First-principles data

We ran HSE06 at r²SCAN's lattice on a pair made of a Si vacancy and F replacing O (V<sub>Si</sub>–F<sub>O</sub>) in alpha-quartz silicon(IV) oxide (P3<sub>2</sub>21) (q = 0, point group C1) and found that its bond length F-Si (at the defect) is 1.564 Å and its bond length O-O (at the defect) is 1.443 Å.

When a pair made of the F interstitial and a Se substitutional (F<sub>i</sub>–Se<sub>Si</sub>) in elemental silicon (charge state 0, C1 symmetry, close to Cs) is calculated with PBEsol at r²SCAN's lattice, the bond length F-Si (at the defect, 64-site cell, one k-point) is 1.639 Å.